{"formula": "cation-deficient wurtzite ZnO with 4.17% of cation sites vacant to compensate Zr on 4.17% of cation sites", "case": "stress-free, one quasi-random Zn44Zr2O48 cell, uniform polarization reversal through the layered hexagonal structure", "xc": "r2SCAN+rVV10", "remark": "not checked against measurements", "transition-state energy for polarization switching, relative to the initial polar state [meV per formula unit]": 74.5, "ΔE between final and initial polarization states, E_final − E_initial, with dopants kept on their original sites [meV per formula unit]": 17.1, "P_sp (half the switching charge along c) [μC/cm2]": 76.9}
{"formula": "hexagonal wurtzite ZnO having Li on 4.17% of its cation sites and compensating vacancies on 2.08% of its O sites", "case": "stress-free, one quasi-random Zn46Li2O47 cell, lowest unconstrained path found for polarization reversal in 48 formula units", "xc": "r2SCAN", "remark": "not checked against measurements", "transition-state energy for polarization switching, relative to the initial polar state [meV per formula unit]": 52.8}
{"formula": "Li-P co-doped wurtzite AlN with 12.5% Li and 12.5% P on the cation sites", "case": "stress-free, one quasi-random Al36Li6P6N48 cell, lowest unconstrained path found for polarization reversal in 48 formula units", "xc": "r2SCAN", "remark": "not checked against measurements", "transition-state energy for polarization switching, relative to the initial polar state [meV per formula unit]": 42.7}
{"formula": "wurtzite AlN with Mg on 8.33% of the cation sites and Hf on 8.33% of the cation sites", "case": "(0001) film at 0% biaxial strain, one quasi-random Al40Mg4Hf4N48 cell, lowest unconstrained path found for polarization reversal in 48 formula units", "xc": "PBEsol", "remark": "not checked against measurements", "transition-state energy for polarization switching, relative to the initial polar state [meV per formula unit]": 78.8}
{"formula": "wurtzite AlN with Li on 8.33% of the cation sites and Hf on 16.7% of the cation sites", "case": "stress-free, one quasi-random Al36Hf8Li4N48 cell, uniform polarization reversal through the layered hexagonal structure", "xc": "LDA", "remark": "not checked against measurements", "transition-state energy for polarization switching, relative to the initial polar state [meV per formula unit]": 71.6, "ΔE between final and initial polarization states, E_final − E_initial, with dopants kept on their original sites [meV per formula unit]": 2.4, "P_sp (half the switching charge along c) [μC/cm2]": 119.2}
{"formula": "polar orthorhombic (Pca21) ZrO2 with Y on 6.25% of the cation sites and V on 6.25% of the cation sites", "case": "stress-free, one quasi-random Zr28Y2V2O64 cell, lowest unconstrained path found for polarization reversal in 32 formula units", "xc": "LDA", "remark": "not checked against measurements; the path passes a structure below both polar states; its saddle is one of uniform reversal", "transition-state energy for polarization switching, relative to the initial polar state [meV per formula unit]": 3.6}
{"formula": "polar orthorhombic (Pca21) HfO2 with Gd on 6.25% of the cation sites and compensating vacancies on 1.56% of the O sites", "case": "(111) film at -2% biaxial strain, one quasi-random Hf30Gd2O63 cell, uniform polarization reversal with the polar and spacer layers swapping roles", "xc": "r2SCAN+rVV10", "remark": "not checked against measurements", "transition-state energy for polarization switching, relative to the initial polar state [meV per formula unit]": 61.2, "ΔE between final and initial polarization states, E_final − E_initial, with dopants kept on their original sites [meV per formula unit]": 19.3, "P_sp (half the switching charge along c) [μC/cm2]": 53.3, "out-of-plane spontaneous polarisation [μC/cm2]": 31.7}
{"formula": "polar orthorhombic (Pca21) ZrO2 with Al on 6.25% of the cation sites and W on 3.12% of the cation sites", "case": "stress-free, one quasi-random Zr29Al2WO64 cell, uniform polarization reversal with oxygen crossing the cation planes, through Pbcm", "xc": "r2SCAN+rVV10", "remark": "not checked against measurements", "transition-state energy for polarization switching, relative to the initial polar state [meV per formula unit]": 136.1, "ΔE between final and initial polarization states, E_final − E_initial, with dopants kept on their original sites [meV per formula unit]": 7.2, "P_sp (half the switching charge along c) [μC/cm2]": 80.2}
{"formula": "polar orthorhombic (Pca21) Hf0.5Zr0.5O2 with La on 6.25% of the cation sites and Ta on 6.25% of the cation sites", "case": "(001) film at +2% biaxial strain, one quasi-random Hf14Zr14La2Ta2O64 cell, uniform polarization reversal with oxygen crossing the cation planes, through Pbcm", "xc": "r2SCAN+rVV10", "remark": "not checked against measurements", "transition-state energy for polarization switching, relative to the initial polar state [meV per formula unit]": 151.9, "ΔE between final and initial polarization states, E_final − E_initial, with dopants kept on their original sites [meV per formula unit]": 0.6, "P_sp (half the switching charge along c) [μC/cm2]": 72.3}
{"formula": "Mg-Ti co-doped wurtzite GaN with 16.7% Mg and 16.7% Ti on the cation sites", "case": "(0001) film at 0% biaxial strain, one quasi-random Ga32Mg8Ti8N48 cell, lowest unconstrained path found for polarization reversal in 48 formula units", "xc": "PBEsol", "remark": "not checked against measurements", "transition-state energy for polarization switching, relative to the initial polar state [meV per formula unit]": 88.5}
{"formula": "polar orthorhombic (Pca21) Hf0.5Zr0.5O2 with Ba on 3.12% of the cation sites and compensating vacancies on 1.56% of the O sites", "case": "(111) film at -2% biaxial strain, one quasi-random Zr16Hf15BaO63 cell, uniform polarization reversal with oxygen crossing the cation planes, through Pbcm", "xc": "HSE06 on r2SCAN+rVV10 geometries", "remark": "not checked against measurements", "transition-state energy for polarization switching, relative to the initial polar state [meV per formula unit]": 149.4}
{"formula": "Mg-Si co-doped wurtzite AlN with 16.7% Mg and 16.7% Si on the cation sites", "case": "(0001) film at +3% biaxial strain, one quasi-random Al32Mg8Si8N48 cell, lowest unconstrained path found for polarization reversal in 48 formula units", "xc": "r2SCAN", "remark": "not checked against measurements", "transition-state energy for polarization switching, relative to the initial polar state [meV per formula unit]": 72.6}